With HSE06 (relaxed in HSE06), we obtain for substitutional Cl at the O site in a-InGaZnO with In:Ga:Zn = 2:1:1 (remark: a learned potential made the glass; not checked against measurements; the sites that gave a value needn't be typical) a standard deviation over sites of the reaction energy of filling the O vacancy (from ½Cl2, charge 0 when empty and +1 when filled, Fermi level at the conduction band minimum) of 0.53 eV and a standard deviation over sites of the reaction energy of filling the O vacancy (from ½Cl2, charge +2 when empty and +1 when filled, Fermi level at the conduction band minimum) of 0.67 eV.

With r2SCAN, we obtain for AlSb:O (F-43m, [O] = 1.1×10²¹ cm⁻³, 6.25% of the Sb sublattice) (neutral dopant superlattice, lattice fixed at the undoped r2SCAN+rVV10 value, 3m site, without SOC) (remark: not checked against measurements) a share of the conduction band edge on O of 0.6 % and a spin splitting of the conduction band edge (minority minus majority) of 0.042 eV.

Calculations on the Cu-Zr pair (Cuᵢ–Zr_Si) in alpha-quartz silicon(IV) oxide (#154) (charge 0, spin 1/2, about C1 symmetry, nucleus: Cu with 3 O at 2.13 to 2.44 Å and 1 Zr at 2.61 Å, part of the defect and with the most spin) with DD-PBE0 on HSE06 geometries (remark: transition-metal guests' couplings missed their lab check; this charge is never the stable one; the orbital term is left out, and may be large) yield an axial ⁶³Cu hyperfine coupling b (A∥ = a + 2b) of 32.4 MHz.

Calculations on a Ti atom (bonded to 6 N at 1.77 to 2.41 Å; bonded to the added N; in the electrode's outer plane) at N on O's site (1.9 Å into the amorphous Al2O3 from the electrode's outer plane) in a stack of TiN(001)/a-Al₂O₃/TiN(001) stack with 5.2 extra O atoms per nm² with LAK ΔSCF on r2SCAN geometries (remark: atoms' shifts narrowly missed their lab check; one small model of the interface; the stack has a lower, rebuilt form) yield a core-level Ti 2p3/2 binding energy (from the Fermi level, calibrated to one measured line) of 455.30 eV and a core-level Ti 2p binding-energy shift (relative to the mean line inside the electrode without the defect) of 0.39 eV.

Calculations on Be-substituted polar orthorhombic HfO₂ with Be on 3.12% of cation sites and 1.56% of the O sites vacant to compensate it ((001) layer under equibiaxial strain of 0%, one Hf₃₁BeO₆₃ special quasi-random cell, domain-wall-free switching through Pbcm with oxygen displaced across the cation layers) with LDA (remark: not checked against measurements) yield a switching barrier of 162.9 meV per formula unit, an energy of the reversed state relative to the start, with the dopants left in place of 12.3 meV per formula unit and a spontaneous polarization (half the charge switched along c) of 70.0 μC/cm².

With r2SCAN with half a core hole, we obtain for an O atom (neighbours Zn at 1.91 Å (which has 4 O), In at 2.06 Å (5 O), In at 2.14 Å (4 O); 3.15 Å from the defect) at an O vacancy (charge 0; the missing O was bonded to 1 In and 3 Zn; nearest metals In at 1.4 Å, Zn at 1.9 Å, Zn at 2.0 Å, Zn at 2.2 Å and Zn at 3.2 Å) in non-crystalline In–Ga–Zn oxide with [In]:[Ga]:[Zn] = 2:1:3 (broadening of 1 eV, energy axis shifted so the ZnO peak matches experiment) (remark: not checked against measurements; a learned potential made the glass) a peak cross-section of the O K-edge absorption (1st of 5 peaks) of 0.88 Mb, a peak cross-section of the O K-edge absorption (2nd of 5 peaks) of 0.90 Mb, a peak cross-section of the O K-edge absorption (3rd of 5 peaks) of 0.91 Mb, a peak cross-section of the O K-edge absorption (4th of 5 peaks) of 0.61 Mb and a peak cross-section of the O K-edge absorption (5th of 5 peaks) of 0.56 Mb.

With r2SCAN+rVV10, we obtain for the ligand transfer F* + SiCl2(CH3)2 → Cl* + SiFCl(CH3)2, which hands Cl to a top Sc atom (originally bonded to 6 F) on ScF₃(100) (6-fold coordinated site) (1.62 nm² slab cell) (remark: not checked against measurements) an adsorption energy before reaction (negative if bound) of -0.98 eV.

With r2SCAN-D4//ωB97X-D3(BJ), we obtain for the gas-phase dissociative electron attachment e⁻ + TiEt4 → TiEt3⁻ (rearranged) + C2H5 (remark: not checked against measurements; a ground state's spin is unsure) a thermochemical threshold energy at 0 K of 2.21 eV.